Calculated properties

compound  symmetry  system  functional  result
ordered Cd0.5Hg0.5Se0.75Te0.25  No. 6  +6.75% shear, axes [100] and [001]  DFT-PBEsol  mean distance to the nearest neighbour 2.666 Å; shortest distance from Se to its first shell of neighbours 2.634 Å; longest distance from Se to its first shell of neighbours 2.674 Å
Li3 Ni2 O6 Sb1  No. 12  constrained to the Li3Zn2SbO6 lattice  DFT (LDA)  mean distance to the nearest neighbour 2.038 Å; mean distance from the Ni site to its 6 nearest neighbours 2.067 Å
BaSrRu2O6  Amm2  +3% uniaxial strain along [100], other dimensions held  DFT-PBE  mean distance to the nearest neighbour 2.158 Å; shortest distance from Sr to its first shell of neighbours 2.591 Å; longest distance from Sr to its first shell of neighbours 2.683 Å
ordered Cd0.5Zn0.5O  No. 8  -3% biaxial strain in (001), no Poisson relaxation  DFT-PBE  mean distance to the nearest neighbour 2.031 Å; shortest distance from Cd to its first shell of neighbours 2.136 Å; longest distance from Cd to its first shell of neighbours 2.207 Å
Be1 Ge1 P2  No. 156  constrained to the BeGeAs2 lattice  DFT-PBEsol  mean distance to the nearest neighbour 2.304 Å; mean distance from the P site to its 4 nearest neighbours 2.350 Å
Bi2 Cd2 O7  No. 227  constrained to the Cd2Sb2O7 lattice  DFT-PBE  mean distance to the nearest neighbour 2.113 Å; mean distance from the Bi site to its 6 nearest neighbours 2.057 Å
Hg3 Se1 Te2  No. 119  constrained to the Cd3SeTe2 lattice  DFT-PBEsol  mean distance to the nearest neighbour 2.733 Å; mean distance from the Hg site to its 4 nearest neighbours 2.752 Å
B1 Ge2 Ta1  No. 160  constrained to the VBGe2 lattice  DFT-PBEsol  mean distance to the nearest neighbour 2.311 Å; mean distance from the Ta site to its 3 nearest neighbours 2.234 Å
Co3 Cu1  No. 187  +2.25% shear, axes [1-100] and [0001]  DFT-PBE  mean distance to the nearest neighbour 2.457 Å; shortest distance from Cu to its first shell of neighbours 2.499 Å; longest distance from Cu to its first shell of neighbours 2.610 Å
Hg1 I4 Na2  No. 82  +2% biaxial strain in (001), no Poisson relaxation  DFT (r2SCAN)  mean distance to the nearest neighbour 2.919 Å; shortest distance from Na to its first shell of neighbours 3.084 Å; longest distance from Na to its first shell of neighbours 3.117 Å
Al2 B1 N4 Sc1  No. 38  constrained to the GaAl2BN4 lattice  PBE+D3(BJ)  mean distance to the nearest neighbour 1.668 Å; mean distance from the Sc site to its 3 nearest neighbours 1.828 Å
2H-CuInO2  -  +1.6% biaxial strain in (11-20), no Poisson relaxation  DFT-PBEsol  mean distance to the nearest neighbour 1.938 Å; shortest distance from In to its first shell of neighbours 2.204 Å; longest distance from In to its first shell of neighbours 2.219 Å
Cl1 P2 Sr1 Ta1  No. 46  +3.6% biaxial strain in (001), no Poisson relaxation  DFT-PBEsol  mean distance to the nearest neighbour 2.549 Å; shortest distance from Sr to its first shell of neighbours 3.001 Å; longest distance from Sr to its first shell of neighbours 3.702 Å
Ag3CuNi2Sn2  Pm  +6.75% shear strain between [100] and [010]  DFT-PBEsol  mean distance to the nearest neighbour 2.672 Å; shortest distance from Cu to its first shell of neighbours 2.642 Å; longest distance from Cu to its first shell of neighbours 3.017 Å
CdHgS2  Pmn21  on the lattice of CdHgSe2  DFT-PBE  mean distance to the nearest neighbour 2.684 Å; mean distance from the S site to its 4 nearest neighbours 2.698 Å
HfCrN2  P3m1  on the lattice of HfWN2  DFT-PBEsol  mean distance to the nearest neighbour 2.002 Å; mean distance from the Cr site to its 4 nearest neighbours 1.995 Å